DFT results

Within EAM (force field), the (11-20) surface of Au3Cu (R-3m) (5.7 Å film) is found to have a surface energy of 1.22 J/m2. Within rVV10, substitutional bismuth on the tin site in Ba$_{2}$ZrSnO$_{6}$ (Fm$\bar{3}$m, no. 225) (substitution level 1/4) (remark: doubtful) is found to have a net spin moment of the cell of 0.406 μB and a largest spin moment on one atom of 0.084 μB. Ga4BP5 (R3m) was studied in PET-OMat-S (machine-learned potential), where its volume equals 19.0 Å³/atom. Within DFT-HSE06, Sr$_{4}$IrRuO$_{8}$ (Cmmm, no. 65) is found to have a net moment of 0.21 μB/atom. A neutral carbon antisite on the nitrogen site (site 3 of 3) in HfTi$_{5}$C$_{3}$N$_{3}$ (P4mm, no. 99) (48-atom cell, μ$_{i}$ = μ$_{i}$(pure element)) was studied in r2SCAN+SOC, where its defect formation energy equals 1.57 eV. Within DFT-r2SCAN, the neutral aluminum vacancy (6-fold site) in Ba$_{4}$SrGaAl$_{5}$ (P$\bar{6}$m2, no. 187) (33-atom cell, μ$_{i}$ = μ$_{i}$(pure element)) is found to have a defect formation energy of 1.41 eV. Within DFT-PBEsol, a (110)-oriented Pd$_{5}$Sn surface (Cmme, no. 67) (d$_{slab}$ = 9.1 Å) is found to have a density of states within about 0.2 eV of the Fermi level of 0.828 states/eV per atom. Within DFT-HSE06, the (100) surface of Rh2ZnIn2 (P4/mbm) (6.5 Å film) is found to have a computed band gap of 0.00 eV. Within GW (G0W0 from r2SCAN), substitutional indium on the calcium site in CaBiO$_{2}$I (I4mm, no. 107) (substitution level 1/5) is found to have a computed widest gap near the Fermi level of 1.679 eV and a computed gap between filled and empty levels of 1.170 eV. Ti$_{5}$TaN$_{6}$ (C2/m, no. 12) was studied in BEEF-vdW, where its density of states within about 0.4 eV of the Fermi level equals 0.460 states/eV per atom. Within DFT-PBEsol, substitutional hafnium on the uranium site in U$_{3}$O$_{8}$ (P$\bar{6}$2m, no. 189) (with 16.7% hafnium) is found to have a net spin moment of the cell of 2 μB and a largest spin moment on one atom of 0.395 μB. Within DFT-PBEsol, a (110)-oriented Zr$_{3}$Se surface (I$\bar{4}$, no. 82) (d$_{slab}$ = 7.8 Å) is found to have a surface energy of 1.58 J/m2. The (001) surface of EuGa (C2/m) (10.5 Å film) was studied in DFT-PBEsol, where its work function equals 2.89 eV. Within HISS, a (010)-oriented SrWGaO$_{5}$ surface (C2/c, no. 15) (d$_{slab}$ = 9.1 Å) is found to have an electron affinity of 3.29 eV. Within TPSSh, Te substituting for Se (site 2 of 7) in Be3Cd2Zn2Se7 (Cm) (1 in 21) is found to have a computed widest gap near the Fermi level of 2.054 eV and a computed gap between filled and empty levels of 2.054 eV. Substitutional copper on the silicon site in Ir$_{2}$Si (Pnma, no. 62) (with 12.5% copper) was studied in DFT-HSE06, where its density of states within about 0.4 eV of the Fermi level equals 0.308 states/eV per atom. Hf$_{4}$CuZn (P4/mcc, no. 124) was studied in r2SCAN+D3(BJ), where its density of states within about 0.4 eV of the Fermi level equals 1.015 states/eV per atom. Within HISS, substitutional cobalt on the calcium site in cubic CaSiO$_{3}$ perovskite (Pm$\bar{3}$m, no. 221) (substitution level 1/7) is found to have a net spin moment of the cell of 3 μB and a largest spin moment on one atom of 2.845 μB. a (100)-oriented Ag$_{2}$CuSnTe$_{4}$ surface (I$\bar{4}$2m, no. 121) (d$_{slab}$ = 6.1 Å) was studied in DFT-PBEsol, where its work function equals 4.98 eV. Within DFT-PBEsol, ordered W$_{5}$Ge$_{0.5}$Si$_{2.5}$ (C2, no. 5) is found to have a density of states within about 0.4 eV of the Fermi level of 0.575 states/eV per atom. A sheet of TiSe2 (P63/mmc) (3 layers) was studied in r2SCAN+D3(BJ), where its cleavage energy equals 0.15 J/m2. a (111)-oriented V surface (Im$\bar{3}$m, no. 229) (d$_{slab}$ = 12.0 Å) was studied in DFT-HSE06, where its density of states within about 0.2 eV of the Fermi level equals 1.080 states/eV per atom. A sheet of Sb2Te5 (C2/m) (3 layers) was studied in optB86b-vdW, where its ionization energy equals 5.06 eV. a (001)-oriented ordered Ta$_{0.25}$Nb$_{0.75}$O$_{2}$ surface (Immm, no. 71) (d$_{slab}$ = 3.5 Å) was studied in DFT-HSE06, where its work function equals 5.59 eV.